Simulation summary

Q: What does HSE06 give for titanium orthosilicate in Pnc2, orthorhombic?
A: The computed direct band gap is 4.490 eV, the hole eff. mass (directional harmonic avg.) is 1.391 m0, the VRH shear modulus G is 131.8 GPa, the modulus of elasticity (Hill average) is 342.2 GPa, the VRH Poisson's ratio is 0.298 and the longitudinal sound velocity v_l (polycrystalline) is 10.21 km s⁻¹.

Q: What does HSE06+D3(BJ) give for MoO₄S₄W₃ in Pm, monoclinic?
A: The computed direct band gap is 1.642 eV.